compound	case	method	remark	⁷¹Ga quadrupole coupling C_Q (eQV_zz/h) [MHz]
amorphous Ga-Zn oxide (Ga:Zn = 2:1)	Ga atom (bonded to 4 O; 2.71 Å from the defect) at interstitial H (charge -1; as a hydroxyl; nearest metals Ga at 2.4 Å, Zn at 2.7 Å, Ga at 2.7 Å, Ga at 3.0 Å and Zn at 3.1 Å)	LAK on r2SCAN geometries	such values missed their lab check; a learned potential made the glass; metals trap two of the electrons	8.0